First-principles data

LAK predicts that CoRhAl (space group P3m1) has a calculated energy gap of 0.00 eV.